{"formula": "amorphous SiO₂ with 4.1 OH/nm²", "case": "inhibitor layer of 1,3-diisopropylimidazol-2-ylidene (bound by IiPr + H* → C9H17N2*), simulation cell cross-section 1.45 nm²", "xc": "rev-vdW-DF2//r2SCAN+rVV10", "remark": "r2SCAN+rVV10 missed its lab check on layers' densities and losses; one more molecule would fit; one patch of a glass that a learned potential made; the slab has a lower form", "reaction energy per additional molecule on increasing the coverage from 0 to 0.7 nm⁻² [eV]": -2.45, "reaction energy per additional molecule on increasing the coverage from 0.7 to 1.4 nm⁻² [eV]": -1.71}
{"formula": "gas-phase dissociative ionization e⁻ + BF3(thf) → BF2(thf)⁺ + F + 2 e⁻", "case": "thf: tetrahydrofuran", "xc": "B2GP-PLYP-D3(BJ)//ωB97X-D3(BJ)", "remark": "not checked against measurements", "thermodynamic energy threshold E_thr at 0 K [eV]": 11.92}